Calculated properties

Task: estimate the GGA-PBEsol result for the (1 0 0) surface plane of HfAu4Ga (space group Cmmm) (4.9 Å film).
Answer: surface energy per unit area 1.08 J m⁻²

Task: estimate the MACE-MPA-0 (machine-learned potential) result for Al_Fe (site 2 of 4) in ordered Ta0.25Nb0.75Fe2 (space group R3m) (1 in 32).
Answer: ΔE_sub -0.63 eV

Task: estimate the GGA-PBEsol result for the (1 1 0) surface plane of AuAgCu2 (space group Pmmm) (8.8 Å film).
Answer: surface energy per unit area 1.27 J m⁻²

Task: estimate the DFT-LDA result for the (0 0 1) surface plane of cubic CaZrF6 (12.8 Å film).
Answer: surface energy per unit area 0.43 J m⁻²

Task: estimate the r2SCAN-L result for Pb_V in MgV2O4 (space group I4_1/amd) (1 in 8).
Answer: average DOS within approximately ±0.4 eV of the Fermi level 0.433 states/eV per atom, near-E_F spin polarization 10.55 %, M_tot per cell 1.104 Bohr magnetons and largest single-site spin moment (m_max) 1.695 Bohr magnetons

Task: estimate the r2SCAN meta-GGA result for a 2D slab of PdSnSe4 (space group C2/m) (2 layers).
Answer: E_vac − E_VBM 5.85 eV

Task: estimate the PBEsol+D3(BJ) result for Se_Te (site 2 of 2) in BiTe2Br4 (space group P-1) (1 in 8).
Answer: calculated widest gap in the density of states around E_F 0.940 eV and calculated highest occupied to lowest unoccupied eigenvalue gap 0.940 eV

Task: estimate the HSE06 hybrid DFT result for the (010) surface of Sc2IrCoGa4 (space group Amm2) (6.1 Å film).
Answer: work function 4.28 eV

Q: What does r2SCAN+SOC give for IrPd (space group Fddd)?
A: The cell volume per atom is 14.4 Å³ per atom.

Q: What does HSE06 hybrid DFT give for the (110) surface of AgBiF4 (space group I41md) (10.8 Å film)?
A: The calculated energy band gap is 4.69 eV.

Q: What does HSE06 hybrid DFT give for V_O^× (site 1 of 2) in MgSnO2 (space group Fmm2) (36-atom cell)?
A: The calculated widest gap in the density of states around E_F is 2.169 eV and the calculated highest occupied to lowest unoccupied eigenvalue gap is 2.169 eV.

Task: estimate the r2SCAN+rVV10 result for the (1 0 0) surface plane of YCoSi (space group P4/nmm) (3.9 Å film).
Answer: surface energy per unit area 1.97 J m⁻²

Q: What does r2SCAN meta-GGA give for V_Sn^× (next to 3 Ge and 1 Sn) in Sn2Ge5C (space group Pm) (32-atom cell, from the pure elements)?
A: The formation enthalpy is 0.84 eV.

Task: estimate the r2SCAN meta-GGA result for the (1 0 0) surface plane of NbSiC2 (space group Pmn2_1) (7.9 Å film).
Answer: work function 4.17 eV

Task: estimate the DFT-LDA result for Ge_Si (site 1 of 5) in CoNi4Si10 (space group C2/m) (1 in 30) (remark: doubtful: it includes the strain energy of another functional's geometry).
Answer: ΔE_sub 0.59 eV

Q: What does PBEsol+DMFT give for a neutral Sc vacancy in ScNiNO (space group Pmmm) (32-atom cell)?
A: The largest local d moment surviving at long times in the paramagnet is 1.663 Bohr magnetons and the largest instantaneous d-shell magnetic moment is 1.795 Bohr magnetons.